Relaxed structures from a DFT study of SiBrN(CH3)2 adsorbed on Si-terminated HfSi(210) (axes b < c < a)

They can include metastable forms and reference structures, such as a clean host or a free molecule. Learned potentials proposed many of the starting structures, and made any amorphous part.

A slab (BrC2H6Hf24NSi25), relaxed in rev-vdW-DF2 with the first 20 atoms held:
59
Lattice="11.48 0 0 -4.7718 9.3161 0 0 0 25" pbc="T T F"
Si 0.788 1.233 6
Si 4.815 4.577 6
Si -1.598 5.891 6
Si 2.429 9.235 6
Hf 9.566 1.217 6.156
Hf 3.223 2.393 6.156
Hf 7.18 5.875 6.156
Hf 0.837 7.051 6.156
Hf 6.514 2.595 6.669
Hf 0.172 3.771 6.669
Hf 4.129 7.253 6.669
Hf -2.214 8.428 6.669
Si 4.923 0.411 6.825
Si 8.95 3.754 6.825
Si 2.537 5.069 6.825
Si 6.564 8.412 6.825
Si 2.329 3.303 8.543
Si 7.395 4.618 8.543
Si -0.057 7.961 8.543
Si 5.009 9.276 8.543
Hf -1.651 5.774 8.748
Hf 0.736 1.112 8.755
Hf 4.691 4.611 8.767
Hf 2.304 9.281 8.769
Hf 4.032 1.348 9.249
Hf 9.175 2.486 9.234
Hf 1.635 5.992 9.205
Hf 6.795 7.133 9.241
Si 0.069 3.762 9.336
Si -2.314 8.425 9.345
Si 6.455 2.526 9.41
Si 4.078 7.171 9.397
Hf 2.242 3.36 11.174
Hf 7.36 4.556 11.191
Hf -0.165 8.008 11.17
Si 2.518 7.973 11.233
Hf 4.996 9.202 11.206
Si -0.138 2.104 11.339
Si -2.533 6.748 11.332
Si 4.953 3.34 11.385
Hf 1.589 0.097 11.626
Hf -0.806 4.758 11.602
Hf 6.742 1.204 11.807
Hf 4.343 5.929 11.777
Si 9.044 2.604 11.987
Si 1.554 5.867 11.99
Si 6.696 7.199 12.046
Si 3.962 1.217 12.067
Si 3.849 8.843 13.445
H 0.982 8.024 14.013
N 7.098 0.362 14.07
Br 3.846 6.575 14.509
H 8.314 2.012 14.675
C 1.247 8.86 14.674
H 5.127 0.171 14.827
C 7.428 1.463 15.019
H 6.579 2.164 15.068
H 1.574 8.45 15.646
H 7.617 1.061 16.03

A slab (BrC2H6Hf24NSi25), relaxed in rev-vdW-DF2 with the first 20 atoms held:
59
Lattice="11.48 0 0 -4.7718 9.3161 0 0 0 25" pbc="T T F"
Si 0.788 1.233 6
Si 4.815 4.577 6
Si -1.598 5.891 6
Si 2.429 9.235 6
Hf 9.566 1.217 6.156
Hf 3.223 2.393 6.156
Hf 7.18 5.875 6.156
Hf 0.837 7.051 6.156
Hf 6.514 2.595 6.669
Hf 0.172 3.771 6.669
Hf 4.129 7.253 6.669
Hf -2.214 8.428 6.669
Si 4.923 0.411 6.825
Si 8.95 3.754 6.825
Si 2.537 5.069 6.825
Si 6.564 8.412 6.825
Si 2.329 3.303 8.543
Si 7.395 4.618 8.543
Si -0.057 7.961 8.543
Si 5.009 9.276 8.543
Hf 0.74 1.109 8.761
Hf 4.686 4.612 8.751
Hf -1.645 5.762 8.753
Hf 2.301 9.272 8.758
Hf 4.028 1.337 9.245
Hf 9.183 2.495 9.246
Hf 1.64 5.996 9.243
Hf 6.796 7.148 9.242
Si 4.067 7.181 9.35
Si -2.307 8.417 9.345
Si 6.449 2.519 9.364
Si 0.079 3.771 9.384
Hf 2.251 3.341 11.185
Hf 7.357 4.524 11.223
Hf -0.141 8.001 11.181
Hf 5.014 9.153 11.176
Si -0.104 2.067 11.324
Si 4.939 3.313 11.348
Si -2.529 6.738 11.28
Si 2.575 7.983 11.347
Hf 1.594 0.071 11.625
Hf 6.713 1.233 11.648
Hf 4.365 5.903 11.625
Hf -0.795 4.743 11.788
Si 9.085 2.4 11.974
Si 3.977 1.193 12.074
Si 1.625 5.858 12.06
Si 6.664 7.213 12.051
Si 8.399 4.061 13.572
N -1.432 4.743 14.063
H -2.275 6.692 14.225
H -0.425 2.89 14.361
C -1.547 6.056 14.748
H -0.568 6.564 14.743
C -0.521 3.871 14.846
H 0.473 4.343 14.905
Br 7.723 2.816 15.408
H -1.874 5.914 15.793
H -0.911 3.722 15.866

A slab (BrC2H6Hf24NSi25), relaxed in rev-vdW-DF2 with the first 20 atoms held:
59
Lattice="11.48 0 0 -4.7718 9.3161 0 0 0 25" pbc="T T F"
Si 0.788 1.233 6
Si 4.815 4.577 6
Si -1.598 5.891 6
Si 2.429 9.235 6
Hf 9.566 1.217 6.156
Hf 3.223 2.393 6.156
Hf 7.18 5.875 6.156
Hf 0.837 7.051 6.156
Hf 6.514 2.595 6.669
Hf 0.172 3.771 6.669
Hf 4.129 7.253 6.669
Hf -2.214 8.428 6.669
Si 4.923 0.411 6.825
Si 8.95 3.754 6.825
Si 2.537 5.069 6.825
Si 6.564 8.412 6.825
Si 2.329 3.303 8.543
Si 7.395 4.618 8.543
Si -0.057 7.961 8.543
Si 5.009 9.276 8.543
Hf 2.3 9.283 8.739
Hf 0.738 1.105 8.765
Hf 4.684 4.619 8.755
Hf -1.646 5.772 8.757
Hf 4.03 1.339 9.245
Hf 1.645 5.996 9.233
Hf 6.803 7.133 9.24
Hf 9.169 2.478 9.263
Si 0.071 3.76 9.348
Si 6.449 2.526 9.389
Si 4.069 7.191 9.354
Si -2.309 8.422 9.358
Hf 2.244 3.356 11.181
Hf 7.341 4.581 11.171
Hf -0.143 8.013 11.175
Hf 4.993 9.174 11.226
Si -0.134 2.106 11.329
Si 4.949 3.327 11.346
Si -2.532 6.754 11.339
Si 2.552 7.994 11.263
Hf 1.584 0.1 11.641
Hf -0.752 4.801 11.616
Hf 4.367 5.909 11.621
Hf 6.744 1.249 11.794
Si 9.058 2.715 12.033
Si 3.978 1.198 12.066
Si 1.636 5.883 12.059
Si 6.667 7.199 12.064
Si 9.091 0.822 13.581
N 7.298 0.926 14.052
H 2.412 8.12 14.196
H 7.201 3.031 14.387
H 0.952 8.99 14.741
C 2.053 9.009 14.73
C 6.848 2.098 14.847
H 5.747 2.109 14.887
Br 10.197 1.489 15.485
H 2.425 8.982 15.77
H 7.247 2.042 15.874

A slab (BrC2H6Hf24NSi25), relaxed in rev-vdW-DF2 with the first 20 atoms held:
59
Lattice="11.48 0 0 -4.7718 9.3161 0 0 0 25" pbc="T T F"
Si 0.788 1.233 6
Si 4.815 4.577 6
Si -1.598 5.891 6
Si 2.429 9.235 6
Hf 9.566 1.217 6.156
Hf 3.223 2.393 6.156
Hf 7.18 5.875 6.156
Hf 0.837 7.051 6.156
Hf 6.514 2.595 6.669
Hf 0.172 3.771 6.669
Hf 4.129 7.253 6.669
Hf -2.214 8.428 6.669
Si 4.923 0.411 6.825
Si 8.95 3.754 6.825
Si 2.537 5.069 6.825
Si 6.564 8.412 6.825
Si 2.329 3.303 8.543
Si 7.395 4.618 8.543
Si -0.057 7.961 8.543
Si 5.009 9.276 8.543
Hf -1.652 5.772 8.746
Hf 0.736 1.113 8.754
Hf 4.69 4.605 8.762
Hf 2.307 9.28 8.764
Hf 9.173 2.49 9.242
Hf 1.638 5.994 9.203
Hf 6.794 7.133 9.229
Hf 4.032 1.345 9.25
Si 0.068 3.762 9.336
Si -2.315 8.423 9.343
Si 6.454 2.525 9.414
Si 4.075 7.169 9.406
Hf 2.236 3.355 11.174
Hf 7.357 4.555 11.192
Hf -0.172 8.011 11.173
Si 2.51 7.968 11.237
Hf 4.986 9.202 11.211
Si -0.15 2.103 11.336
Si -2.53 6.748 11.326
Si 4.946 3.341 11.394
Hf 1.584 0.099 11.617
Hf -0.821 4.749 11.601
Hf 6.742 1.215 11.797
Hf 4.318 5.932 11.803
Si 9.039 2.593 12.022
Si 1.54 5.861 11.972
Si 6.687 7.197 11.993
Si 3.953 1.218 12.062
Si 4.092 8.444 13.465
N 4.025 6.722 14.142
H 1.91 6.576 14.408
Br 6.871 0.276 14.468
H 6.124 6.867 14.555
C 2.836 6.298 14.923
H 2.852 5.204 15.05
H 5.36 5.333 15.044
C 5.219 6.425 14.99
H 2.847 6.776 15.918
H 5.074 6.818 16.011

A slab (BrC2H6Hf24NSi25), relaxed in rev-vdW-DF2 with the first 20 atoms held:
59
Lattice="11.48 0 0 -4.7718 9.3161 0 0 0 25" pbc="T T F"
Si 0.788 1.233 6
Si 4.815 4.577 6
Si -1.598 5.891 6
Si 2.429 9.235 6
Hf 9.566 1.217 6.156
Hf 3.223 2.393 6.156
Hf 7.18 5.875 6.156
Hf 0.837 7.051 6.156
Hf 6.514 2.595 6.669
Hf 0.172 3.771 6.669
Hf 4.129 7.253 6.669
Hf -2.214 8.428 6.669
Si 4.923 0.411 6.825
Si 8.95 3.754 6.825
Si 2.537 5.069 6.825
Si 6.564 8.412 6.825
Si 2.329 3.303 8.543
Si 7.395 4.618 8.543
Si -0.057 7.961 8.543
Si 5.009 9.276 8.543
Hf 2.303 9.268 8.747
Hf 0.746 1.103 8.755
Hf 4.682 4.612 8.759
Hf -1.647 5.763 8.767
Hf 9.184 2.488 9.243
Hf 1.639 6.01 9.232
Hf 6.793 7.144 9.249
Hf 4.023 1.337 9.252
Si 6.454 2.521 9.346
Si 0.083 3.759 9.354
Si 4.069 7.181 9.36
Si -2.31 8.414 9.389
Hf 2.235 3.356 11.212
Hf 7.385 4.517 11.187
Hf -0.126 7.944 11.17
Hf 5.001 9.179 11.184
Si -0.145 2.063 11.294
Si 4.978 3.304 11.32
Si 2.581 7.973 11.335
Si -2.533 6.728 11.36
Hf 6.8 1.243 11.607
Hf -0.786 4.747 11.636
Hf 4.359 5.882 11.629
Hf 1.602 0.082 11.78
Si 4.127 1.103 12.019
Si 9.078 2.541 12.072
Si 1.606 5.874 12.055
Si 6.648 7.175 12.056
Si 2.783 2.507 13.607
Br 1.508 0.542 14.496
H 3.582 4.907 14.667
H 5.289 4.352 14.758
N 3.808 2.829 14.963
H 5.673 1.852 15.214
C 4.266 4.199 15.162
H 4.23 0.834 15.495
C 4.642 1.843 15.627
H 4.285 4.444 16.238
H 4.707 2.057 16.708
